Calculations on the H_i–Sc_Hf pair in monoclinic HfO2 (charge 0, C1 symmetry, atom: the defect's H, with 1 O and 1 Sc as neighbours) with r2SCAN yield an angle at the hydrogen atom between its bonds to O and Sc of 74 °, a H···O distance to the nearest acceptor that the O–H bond points toward of 1.81 Å, a donor–acceptor distance d(O···O) for the closest acceptor faced by O–H of 2.6 Å and a ∠O–H···O (nearest acceptor faced by O–H) of 135 °.